{"formula": "P42/nmc-phase HfO2 whose cation sites are 12.5% Gd and whose O sites are 3.12% vacant, the vacancies compensating the dopant", "case": "-2% biaxial strain relative to the polar phase's (001) plane, lowest-energy orientation for this phase, one Hf28Gd4O62 SQS cell", "xc": "LDA", "remark": "the same calculation in r2SCAN+rVV10 missed its lab check; the tetragonal cell is distorted, and is tetragonal only on average", "relative energy (polar Pca2_1 film = 0) [meV per formula unit]": -31.1}
{"formula": "m-ZrO2 (P21/c)", "case": "on a (101) polar-phase template at +1% epitaxial strain, each phase in its own minimum-energy orientation", "xc": "r²SCAN", "remark": "not checked against measurements", "relative energy (polar Pca2_1 film = 0) [meV per formula unit]": 74.4}
{"formula": "HfO2 in the tetragonal P42/nmc phase with 6.25% tin substitution on the cation sublattice", "case": "-2% biaxial strain relative to the polar phase's (001) plane, lowest-energy orientation for this phase, one Hf30Sn2O64 SQS cell", "xc": "GGA-PBEsol", "remark": "the same calculation in r2SCAN+rVV10 missed its lab check; the tetragonal cell is distorted, and is tetragonal only on average", "relative energy (polar Pca2_1 film = 0) [meV per formula unit]": 55.5}